First-principles data

[DFT-r2SCAN] substitutional hydrogen on an oxygen site, H_O, in amorphous gallium tin zinc oxide (Ga:Sn:Zn = 1:2:4), mean value over the sites (remark: a learned potential made the glass; not checked against measurements): ΔE_r per H, empty vacancy (charge 0) + H2(g) → filled vacancy (charge +1), Fermi level at the conduction-band minimum, negative = exothermic = -0.62 eV, ΔE_r per H, empty vacancy (charge +2) + H2(g) → filled vacancy (charge +1), Fermi level at the conduction-band minimum, negative = exothermic = -0.69 eV
[DFT-r2SCAN] V_O filled by one H in amorphous Ga-Sn-O, Ga:Sn = 1:1, mean value over the sites (remark: a learned potential made the glass; not checked against measurements): ΔE_r per H, empty vacancy (charge 0) + H2(g) → filled vacancy (charge +1), Fermi level at the conduction-band minimum, negative = exothermic = -0.46 eV, ΔE_r per H, empty vacancy (charge +2) + H2(g) → filled vacancy (charge +1), Fermi level at the conduction-band minimum, negative = exothermic = -0.37 eV